First-principles data

| Formula | Symmetry | Functional | Remark | Atomic volume [A^3/atom] |
|---|---|---|---|---|
| YRh2Sn | I4/mmm | MACE-MPA-0 (machine-learned potential) | doubtful: it relaxed to a cell whose proportions differ from the given one's by over 8% | 18.5 |
| CdHg4STe6Zn2 | Cm, #8 | hybrid DFT (HSE06) | - | 31.9 |
| Hg2Mg3Se5 | I-4m2, #119 | DFT (r2SCAN) | - | 27.6 |
| Ge4Ni3TlY2 | P-4m2, #115 | DFT-PBEsol | - | 17.0 |
| SrGeF6 | Fm-3m | DFT (r2SCAN) | - | 18.6 |
| Ti3MoCo2Si2Ge | Pm | BEEF-vdW | - | 14.0 |
| I4LiMnNa | I-4, #82 | PET-OMat-S (machine-learned potential) | - | 42.7 |
| Ru5Ta2W | Fmm2, #42 | PET-OMat-S (machine-learned potential) | - | 15.2 |